Simulation summary

gas-phase reaction between GeH$_4$ and atomic Br yielding GeH$_3$ and HBr by abstraction | ωB97X-D3(BJ) | Ge-H distance (reacting bond in the first reactant): 1.53 Å | Ge-H Mayer bond order (reacting bond in the first reactant): 0.96 | Hirshfeld charge on the Ge in the first reactant: 0.24 e